DFT results

a Ga vacancy near the interface of SiO2 on the polar faces of Al0.25Ga0.75N, 5.8 Å into the Al0.25Ga0.75N from interface 1, the metal face, (0001), of Al0.25Ga0.75N against SiO2, at a site bonded to 4 N | DFT-HSE06 (remark: one site in one model; a metastable level; a broken-symmetry spin state; this method missed its lab check; includes rebonding) | vertical charge transition level above the Al0.25Ga0.75N VBM (charge +1 → 0): 1.23 eV | E(q = 0, geometry of q = +1) − E(q = 0, relaxed geometry): 0.59 eV | ΔQ between the relaxed geometries of charge states +1 and 0: 8.4 amu^½ Å
N vacancy near the interface of Si3N4 on the polar faces of Al0.25Ga0.75N, 1.4 Å into the Al0.25Ga0.75N from interface 1, the metal face, (0001), of Al0.25Ga0.75N against Si3N4, site bonded to 4 Ga | DFT-HSE06 (remark: one site in one model; a metastable level; this method missed its lab check) | vertical charge transition level above the Al0.25Ga0.75N VBM (charge +2 → +1): 1.57 eV | E(q = +1, geometry of q = +2) − E(q = +1, relaxed geometry): 1.02 eV | ΔQ between the relaxed geometries of charge states +2 and +1: 3.6 amu^½ Å